Simulation summary

LDA gives InTi$_3$ (I4/mmm) a DOS near E$_F$ (about ±0.2 eV) of 0.955 states/eV per atom and an avg. Fermi velocity v$_F$ of 2.476 10⁵ m/s.
r2SCAN gives GaCoGe (F-43m) a DOS near E$_F$ (about ±0.2 eV) of 0.623 states/eV per atom, an avg. Fermi velocity v$_F$ of 6.125 10⁵ m/s, a directionally averaged bare plasma frequency of 6.729 eV and a ρ × λ (directional average) of 7.199 10⁻¹⁶ Ω m².
TM gives MgRh2PtB (P4/mmm) a DOS near E$_F$ (about ±0.2 eV) of 0.714 states/eV per atom.
PBEsol gives Ta3NbRh4In2 (Amm2) (+1.6% biaxial strain in the (010) plane, other dimensions held) a DOS near E$_F$ (about ±0.2 eV) of 0.813 states/eV per atom, an E$_{strained}$ − E$_{unstrained}$ of 10.11 meV atom⁻¹ and an average of the two in-plane principal stresses (tension taken as positive) of 5.884 GPa.
TASK gives IrNbTaTi (F-43m) a DOS near E$_F$ (about ±0.2 eV) of 0.743 states/eV per atom and an avg. Fermi velocity v$_F$ of 3.724 10⁵ m/s.
HSE06 predicts that Ta2HfAsP2 (Amm2) (on the lattice of Ta2NbAsP2) has a DOS near E$_F$ (about ±0.2 eV) of 0.443 states/eV per atom.
AM05 gives BiTeO (I4/mmm) a DOS near E$_F$ (about ±0.2 eV) of 0.155 states/eV per atom.
PBEsol predicts that AlCuPdRh (F-43m) has a DOS near E$_F$ (about ±0.2 eV) of 0.281 states/eV per atom and an avg. Fermi velocity v$_F$ of 6.220 10⁵ m/s.
PBEsol+SOC predicts that InCu$_2$Pd (P4/mmm) has a DOS near E$_F$ (about ±0.2 eV) of 0.397 states/eV per atom.
r2SCAN predicts that Pb$_2$AuNi (P-3m1) (-3.6% biaxial strain in the (10-10) plane) has a DOS near E$_F$ (about ±0.2 eV) of 0.494 states/eV per atom, an avg. Fermi velocity v$_F$ of 7.767 10⁵ m/s and an average of the two in-plane principal stresses (tension taken as positive) of -4.284 GPa.
LDA gives Ti$_3$Se (R-3c) a DOS near E$_F$ (about ±0.2 eV) of 1.301 states/eV per atom, an elastic stiffness constant C$_{11}$ of 171.1 GPa, an elastic stiffness constant C$_{12}$ of 115.3 GPa, an elastic stiffness constant C$_{13}$ of 97.07 GPa, an elastic stiffness constant C$_{33}$ of 140.9 GPa and an elastic stiffness constant C$_{44}$ of 0.60 GPa.
PBEsol gives La$_2$Zn (Cmcm) a DOS near E$_F$ (about ±0.2 eV) of 1.041 states/eV per atom, a G$_{VRH}$ of 19.99 GPa, a VRH Young's modulus of 51.33 GPa, a polycrystalline Poisson's ratio ν (Hill average) of 0.284, a longitudinal acoustic velocity (polycrystalline average) of 3.144 km/s and a polycrystalline shear wave velocity of 1.727 km/s.
MS-B86bl gives PdTi$_2$Zr (P4/mmm) a DOS near E$_F$ (about ±0.2 eV) of 0.979 states/eV per atom and an avg. Fermi velocity v$_F$ of 2.778 10⁵ m/s.
PBEsol gives InGa$_3$PBi$_3$ (Pmm2) a DOS near E$_F$ (about ±0.2 eV) of 0.158 states/eV per atom, a G$_{VRH}$ of 18.63 GPa, a VRH Young's modulus of 49.25 GPa, a polycrystalline Poisson's ratio ν (Hill average) of 0.322, a longitudinal acoustic velocity (polycrystalline average) of 3.224 km/s and a polycrystalline shear wave velocity of 1.652 km/s.
PBEsol+D3(BJ)+U predicts that GaZn$_2$BaSi (I4mm) has a DOS near E$_F$ (about ±0.2 eV) of 0.307 states/eV per atom.
SCAN gives Mo$_2$V$_3$ (R-3m) (at 12 GPa) a DOS near E$_F$ (about ±0.2 eV) of 0.751 states/eV per atom.
TM gives AlNb$_4$TiC$_2$ (P-6m2) a DOS near E$_F$ (about ±0.2 eV) of 0.802 states/eV per atom.
HSE06 predicts that Ga$_4$NAs$_2$P (P3m1) has a DOS near E$_F$ (about ±0.2 eV) of 0.044 states/eV per atom.
OFR2 gives ScY$_2$MgC (P4/mmm) a DOS near E$_F$ (about ±0.2 eV) of 1.034 states/eV per atom.
r2SCAN gives WRuO$_5$ (Amm2) a DOS near E$_F$ (about ±0.2 eV) of 0.235 states/eV per atom.
SG4 predicts that PdPtH6 (R-3) has a DOS near E$_F$ (about ±0.2 eV) of 0.137 states/eV per atom.
r2SCAN predicts that AuAg$_2$Ti (I4/mmm) (remark: doubtful: it relaxed to a cell whose proportions differ from the given one's by over 8%) has a DOS near E$_F$ (about ±0.2 eV) of 0.709 states/eV per atom, an avg. Fermi velocity v$_F$ of 3.469 10⁵ m/s, a spin polarization around the Fermi energy of 52.56 %, a G$_{VRH}$ of 37.05 GPa, a VRH Young's modulus of 100.3 GPa and an elastic stiffness constant C$_{11}$ of 160.7 GPa.
r²SCAN+rVV10 gives NiPdBaSi (R3m) (on the lattice of BaPdNiGa) a DOS near E$_F$ (about ±0.2 eV) of 0.634 states/eV per atom and an avg. Fermi velocity v$_F$ of 4.826 10⁵ m/s.
HISS+SOC predicts that CuZr$_2$Y (P4mm) has a DOS near E$_F$ (about ±0.2 eV) of 0.650 states/eV per atom and an avg. Fermi velocity v$_F$ of 3.321 10⁵ m/s.